First-principles data

| crystal | space group | system | functional | result |
|---|---|---|---|---|
| Sc3PdN | I4/mcm | - | HISS | calculated Eg 0.0 eV |
| ZrNbMo | Imma | - | SevenNet-0 (machine-learned potential) | ΔHf -0.1 eV atom⁻¹ |
| Cu2ZnSiSe2Te2 | Fmm2 | uniaxially strained by -1% along [001] | GGA-PBEsol | strain energy Es 0.339 meV atom⁻¹; axial stress under uniaxial loading (tensile positive) -0.460 GPa |
| CaCo2Ge2 | I4/mmm | - | HISS | density of states N(E) averaged over approximately EF ± 0.2 eV 0.203 states/eV per atom |